Simulation summary

BaCuSb (P-6m2) was studied in r2SCAN meta-GGA, where its ρ_calc equals 6.113 g/cm3, its mean nearest-neighbour (NN) spacing equals 2.952 Å, its unit-cell parameter a equals 4.567 Å, its c lattice constant equals 4.852 Å and its ⟨d⟩ from the Sb site to its 3 NNs equals 2.637 Å.

AgRhGeS4 (Imma) was studied in r2SCAN meta-GGA, where its ρ_calc equals 5.190 g/cm3, its mean nearest-neighbour (NN) spacing equals 2.391 Å, its unit-cell parameter a equals 7.206 Å, its b lattice parameter equals 7.272 Å, its c lattice constant equals 10.05 Å and its ⟨d⟩ from the Ge site to its 6 NNs equals 2.434 Å.

In2AlP2N (P3m1, No. 156) was studied in r2SCAN meta-GGA, where its ρ_calc equals 4.528 g/cm3, its mean nearest-neighbour (NN) spacing equals 2.312 Å, its unit-cell parameter a equals 3.821 Å, its c lattice constant equals 9.644 Å and its ⟨d⟩ from the N site to its 4 NNs equals 2.235 Å.

Ta3Ru (Immm) was studied in r2SCAN meta-GGA, where its ρ_calc equals 15.95 g/cm3, its mean nearest-neighbour (NN) spacing equals 2.770 Å, its unit-cell parameter a equals 3.196 Å, its b lattice parameter equals 4.535 Å, its c lattice constant equals 9.250 Å and its ⟨d⟩ from the Ta site to its 8 NNs equals 2.800 Å.

Within DFT (PBEsol), ordered Si0.5Ge0.5 (I212121, No. 24) is found to have a ρ_calc of 3.929 g/cm3, a mean nearest-neighbour (NN) spacing of 2.379 Å, a unit-cell parameter a of 5.543 Å, a b lattice parameter of 5.543 Å, a c lattice constant of 11.08 Å and a ⟨d⟩ from the Ge site to its 2 NNs of 2.399 Å.

Within r2SCAN+D3(BJ), PoTeSe4 (P2/m, No. 10) is found to have a ρ_calc of 6.329 g/cm3, a mean nearest-neighbour (NN) spacing of 2.830 Å, a unit-cell parameter a of 6.913 Å, a b lattice parameter of 3.999 Å, a c lattice constant of 12.59 Å and a ∠(a, c) of the conventional cell of 100.3 °.

Within r2SCAN meta-GGA, Hf2S (P-3m1, No. 164) is found to have a ρ_calc of 11.16 g/cm3, a mean nearest-neighbour (NN) spacing of 2.589 Å, a unit-cell parameter a of 3.430 Å, a c lattice constant of 5.684 Å and a ⟨d⟩ from the Hf site to its 3 NNs of 2.589 Å. Measurements on Hf2S (P63/mmc) find a density of 11 g/cm³ (x-ray).

Within r2SCAN meta-GGA, ordered Mg0.5Zn0.5S (P-4m2, No. 115) is found to have a ρ_calc of 3.036 g/cm3, a mean nearest-neighbour (NN) spacing of 2.372 Å, a unit-cell parameter a of 3.896 Å, a c lattice constant of 5.540 Å and a minimum pair distance r_min around Zn sites of 2.352 Å.

ordered GeS0.25Te0.75 (R-3m, No. 166) was studied in r2SCAN meta-GGA, where its ρ_calc equals 5.910 g/cm3, its mean nearest-neighbour (NN) spacing equals 2.894 Å, its unit-cell parameter a equals 4.131 Å, its c lattice constant equals 40.23 Å and its ⟨d⟩ from the Ge site to its 6 NNs equals 2.918 Å.

Within DFT (PBEsol), MgPb4Se4S (Immm, No. 71) is found to have a ρ_calc of 7.541 g/cm3, a mean nearest-neighbour (NN) spacing of 2.880 Å, a unit-cell parameter a of 4.149 Å, a b lattice parameter of 6.028 Å, a c lattice constant of 21.15 Å and a mean bond length at the S site for 6-fold coordination of 2.917 Å.

Within r2SCAN meta-GGA, YSc2In3Te6 (C2/m, No. 12) is found to have a ρ_calc of 5.588 g/cm3, a mean nearest-neighbour (NN) spacing of 3.068 Å, a unit-cell parameter a of 7.444 Å, a b lattice parameter of 12.88 Å, a c lattice constant of 8.367 Å and a ∠(a, c) of the conventional cell of 107.2 °.

Within r2SCAN meta-GGA, CaIr2SiGe (I4mm, No. 107) is found to have a ρ_calc of 10.10 g/cm3, a mean nearest-neighbour (NN) spacing of 2.546 Å, a unit-cell parameter a of 4.120 Å, a c lattice constant of 10.17 Å and a ⟨d⟩ from the Ir site to its 4 NNs of 2.419 Å.

Nb2CoNi3Si4 (C222, No. 21) was studied in DFT (PBEsol), where its ρ_calc equals 7.013 g/cm3, its mean nearest-neighbour (NN) spacing equals 2.329 Å, its unit-cell parameter a equals 5.051 Å, its b lattice parameter equals 9.902 Å, its c lattice constant equals 5.048 Å and its mean bond length at the Ni site for 4-fold coordination equals 2.227 Å.

Within r2SCAN meta-GGA, NaLiZnS2 (P3m1, No. 156) is found to have a ρ_calc of 2.922 g/cm3, a mean nearest-neighbour (NN) spacing of 2.438 Å, a unit-cell parameter a of 3.941 Å, a c lattice constant of 6.737 Å and an average S-site bond length (first coordination sphere) of 2.371 Å. As measured, NaLiZnS2 (P-3m1) has a density of 2.885 g/cm³ (calculated from X-ray cell).

Within r2SCAN meta-GGA, wurtzite GeC (P63mc, No. 186) is found to have a ρ_calc of 5.904 g/cm3, a mean nearest-neighbour (NN) spacing of 1.974 Å, a unit-cell parameter a of 3.220 Å, a c lattice constant of 5.301 Å and a minimum pair distance r_min around Ge sites of 1.974 Å.

Within HSE06 hybrid DFT, LaMoN3 (Cmcm, No. 63) is found to have a ρ_calc of 6.104 g/cm3, a mean nearest-neighbour (NN) spacing of 1.963 Å, a unit-cell parameter a of 3.519 Å, a b lattice parameter of 13.63 Å, a c lattice constant of 6.282 Å and a ⟨d⟩ from the La site to its 7 NNs of 2.548 Å.

HfAuSn (F-43m, No. 216) was studied in r2SCAN meta-GGA, where its ρ_calc equals 12.15 g/cm3, its mean nearest-neighbour (NN) spacing equals 2.799 Å, its unit-cell parameter a equals 6.465 Å and its ⟨d⟩ from the Au site to its 8 NNs equals 2.799 Å.

In2ZnHfN4 (Pm, No. 6) was studied in r2SCAN meta-GGA, where its ρ_calc equals 7.548 g/cm3, its mean nearest-neighbour (NN) spacing equals 2.059 Å, its unit-cell parameter a equals 5.577 Å, its b lattice parameter equals 3.507 Å, its c lattice constant equals 5.956 Å and its ∠(a, c) of the conventional cell equals 90.52 °.

Within r2SCAN meta-GGA, B3 ZnO (-0.8% biaxial strain in the (110) plane) is found to have a ρ_calc of 5.733 g/cm3, a mean nearest-neighbour (NN) spacing of 1.970 Å, a minimum first-shell coordination distance d_min of Zn of 1.970 Å, a longest Zn bond length in the first coordination shell of 1.972 Å and a perpendicular strain ε_⊥ along the (110) normal of 0.788 %. Measurements on unstrained ZnO (P63mc) find a density of 5.606 g/cm³ (bulk).

Within r2SCAN meta-GGA, SrCr2C2 (I4/mmm, No. 139) is found to have a ρ_calc of 4.931 g/cm3, a mean nearest-neighbour (NN) spacing of 2.243 Å, a unit-cell parameter a of 3.668 Å, a c lattice constant of 10.79 Å and a ⟨d⟩ from the Cr site to its 4 NNs of 1.999 Å.

Ti3Ag (Pm-3n) was studied in r2SCAN meta-GGA, where its ρ_calc equals 6.239 g/cm3, its mean nearest-neighbour (NN) spacing equals 2.633 Å, its unit-cell parameter a equals 5.115 Å and its mean bond length at the Ag site for 12-fold coordination equals 2.860 Å.

TaMo2N (Cmmm) was studied in r2SCAN meta-GGA, where its ρ_calc equals 11.60 g/cm3, its mean nearest-neighbour (NN) spacing equals 2.109 Å, its unit-cell parameter a equals 4.444 Å, its b lattice parameter equals 8.251 Å, its c lattice constant equals 3.022 Å and its ⟨d⟩ from the Mo site to its 2 NNs equals 2.072 Å.

Rh3CuIn4 (P4/mmm) was studied in r2SCAN meta-GGA, where its ρ_calc equals 10.48 g/cm3, its mean nearest-neighbour (NN) spacing equals 2.774 Å, its unit-cell parameter a equals 3.194 Å, its c lattice constant equals 12.91 Å and its ⟨d⟩ from the In site to its 8 NNs equals 2.776 Å.

SiS (Cmc21, No. 36) was studied in rev-vdW-DF2, where its ρ_calc equals 2.245 g/cm3, its mean nearest-neighbour (NN) spacing equals 2.174 Å, its unit-cell parameter a equals 3.333 Å, its b lattice parameter equals 13.48 Å, its c lattice constant equals 3.960 Å and its ⟨d⟩ from the Si site to its 3 NNs equals 2.242 Å. When SiS (phase not stated) is measured, the density is 1.853 g/cm³ (288 K).